DFT results

Within optB88-vdW//rev-vdW-DF2, the reaction CH3CH2I* → CH2CH2I* + H* on Rh(111) precovered with 1.3 hfac per nm² (1.57 nm² cell, hfac: hexafluoroacetylacetonate) (remark: not checked against measurements; an adsorbed state may be short-lived) is found to have a ΔE_rxn (species adsorbed separately) of 0.27 eV.